amorphous Ti0.8Ga0.2O1.9 on InGaAs2 by DFT (r2SCAN) (remark: a learned potential made the glass; this method failed its lab check) => mass density of the insulator 3.468 g cm⁻³, relative permittivity of the insulating film at optical frequencies 4.238
Ba2BiSbO6 (space group C2/m, no. 12), lead dopant on a bismuth site, Δμ at the growth limit of lowest defect ΔHf by r2SCAN with HSE06 band edges => ΔEf(q = +1) with the Fermi energy at the VBM -0.96 eV, ΔEf(q = 0) with the Fermi energy at the VBM 0.13 eV, ΔEf(q = -1) with the Fermi energy at the VBM 0.98 eV
FeAs4 (space group C2221), As vacancy, site 8c at 0.22 0.48 0.7 by r2SCAN with HSE06 band edges => (-2/-3) level relative to the valence band maximum 1.22 eV, (-2/-3) level's depth below the conduction band minimum 0.27 eV
BaCu2O4 (space group I41/a), holes by HSE06 + spin-orbit coupling => Seebeck coefficient at 900 K and a carrier concentration of 1e+18 cm⁻³ 860 uV/K, Seebeck coefficient at 900 K and a carrier concentration of 1e+19 cm⁻³ 661 uV/K, Seebeck coefficient at 900 K and a carrier concentration of 1e+20 cm⁻³ 463 uV/K, Seebeck coefficient at 900 K and a carrier concentration of 1e+21 cm⁻³ 266 uV/K
La8IrSn2 (space group C2/m, no. 12), Mössbauer hyperfine parameters of 193Ir by DFT (r2SCAN) => QS(Ir) 4.07 mm/s, zz component of the Ir electric-field-gradient tensor in its principal axis system 25.1 ×10²¹ V/m², EFG asymmetry (Ir) 0.55
CsAuPSeS2 (space group C2/m), 197Au Mössbauer spectrum by r2SCAN+rVV10 => QS(Au) -5.68 mm/s, zz component of the Au electric-field-gradient tensor in its principal axis system -53.4 ×10²¹ V/m², EFG asymmetry (Au) 0.12
Y3AgAu2 (space group P4/mmm, no. 123), Mössbauer hyperfine parameters of 197Au by DFT (r2SCAN) => QS(Au) -0.20 mm/s, zz component of the Au electric-field-gradient tensor in its principal axis system -1.87 ×10²¹ V/m², EFG asymmetry (Au) 0.00
Ag2HfF6 (space group P-62m, no. 189), scandium dopant on a hafnium site, Δμ at the growth limit of lowest defect ΔHf by r2SCAN with HSE06 band edges (remark: further charges may be stable) => defect formation energy at mid-gap -0.35 eV